LDA run on Al6ScC2Te2 (Pm, no. 6), at the lattice parameters of ScRh6C2Te2 finished: density of states within about 0.4 eV of the Fermi level = 0.284 states/eV per atom
LDA run on ReW3S8 (P-6m2, no. 187), pressurized to 1.5 GPa finished: density of states within about 0.4 eV of the Fermi level = 0.247 states/eV per atom
WC run on Ba2Au3Sb3O8 (R32) finished: density of states within about 0.4 eV of the Fermi level = 0.376 states/eV per atom
PBEsol run on Mn2Hf (P63/mmc, no. 194) finished: density of states within about 0.4 eV of the Fermi level = 1.244 states/eV per atom
PBE run on IrRuTa2O8 (Cmmm, no. 65) finished: density of states within about 0.4 eV of the Fermi level = 0.422 states/eV per atom, spin polarisation near the Fermi level = -29.70 %, largest spin moment on one atom = 0.598 μB
r²SCAN run on Zr5HfN6 (P-6m2, no. 187), biaxially strained by +1% in the (10-10) plane finished: density of states within about 0.4 eV of the Fermi level = 0.272 states/eV per atom, energy relative to the unstrained cell = 4.139 meV/atom, mean in-plane stress, positive in tension = 5.620 GPa
r²SCAN run on SrLaCuO4 (Fmm2) finished: density of states within about 0.4 eV of the Fermi level = 0.250 states/eV per atom
PBEsol run on VTiO4 (P-421m, no. 113), biaxially strained by -1.5% in the (100) plane finished: density of states within about 0.4 eV of the Fermi level = 0.391 states/eV per atom, spin polarisation near the Fermi level = 80.24 %, largest spin moment on one atom = 0.901 μB, mean in-plane stress, positive in tension = -4.342 GPa
PBE+D3(BJ) run on SnTeClI (Cm, no. 8) finished: density of states within about 0.4 eV of the Fermi level = 0.220 states/eV per atom
PBE run on ω-WB2, biaxially strained by -1% in the (10-10) plane finished: density of states within about 0.4 eV of the Fermi level = 0.272 states/eV per atom, energy relative to the unstrained cell = 4.502 meV/atom, mean in-plane stress, positive in tension = -7.751 GPa
r²SCAN run on MgNi4S6 (R-3), -1.5% uniaxial strain along [0001], other dimensions held finished: density of states within about 0.4 eV of the Fermi level = 0.571 states/eV per atom, energy relative to the unstrained cell = 2.114 meV/atom, uniaxial stress, positive in tension = -2.813 GPa
r²SCAN run on ordered W0.25Mo0.75Se0.75Te1.25 (Pm, no. 6), biaxially strained by +3% in the (001) plane finished: density of states within about 0.4 eV of the Fermi level = 0.312 states/eV per atom
PBE run on Lu2Ni3Si5 (Ibam) finished: density of states within about 0.4 eV of the Fermi level = 0.279 states/eV per atom
r²SCAN run on Al3Ti2C4 (P63/mmc, no. 194), at the lattice parameters of Zr2Al3C4 finished: density of states within about 0.4 eV of the Fermi level = 0.178 states/eV per atom
PBE run on VTa5C6 (P-3m1, no. 164), uniaxial [11-20] strain of -1.5% finished: density of states within about 0.4 eV of the Fermi level = 0.364 states/eV per atom, energy relative to the unstrained cell = 3.829 meV/atom, uniaxial stress, positive in tension = -7.332 GPa
PBEsol run on Zn17Y2 (R-3m, no. 166) finished: density of states within about 0.4 eV of the Fermi level = 0.231 states/eV per atom
revPBE+D3(BJ)+SOC run on Cu6SeO5 (P3m1), at 1.5 GPa finished: density of states within about 0.4 eV of the Fermi level = 0.689 states/eV per atom
PBEsol run on CuO (Cmc21, no. 36) finished: density of states within about 0.4 eV of the Fermi level = 1.036 states/eV per atom
PBE run on ordered Ta0.5Nb0.5C (P-6, no. 174) finished: density of states within about 0.4 eV of the Fermi level = 0.584 states/eV per atom
LDA run on ordered NiGe0.125Si0.875 (Cm, no. 8), biaxially strained by -1.5% in the (001) plane finished: density of states within about 0.4 eV of the Fermi level = 0.274 states/eV per atom
GFN1-xTB (tight binding) run on ReMo2WS8 (Cm, no. 8) (remark: doubtful: it relaxed to a cell whose proportions differ from the given one's by over 8%) finished: density of states within about 0.4 eV of the Fermi level = 0.214 states/eV per atom
PBE run on RuPt3Ti4Si8 (Pm, no. 6) finished: density of states within about 0.4 eV of the Fermi level = 0.621 states/eV per atom
r²SCAN+rVV10 run on ordered MoVS3.5Se0.5 (Pm, no. 6), uniaxial [001] strain of -1% finished: density of states within about 0.4 eV of the Fermi level = 0.183 states/eV per atom, spin polarisation near the Fermi level = -40.12 %, largest spin moment on one atom = 0.956 μB
LAK run on PbAlZr3Hf3 (R-3, no. 148) finished: density of states within about 0.4 eV of the Fermi level = 1.028 states/eV per atom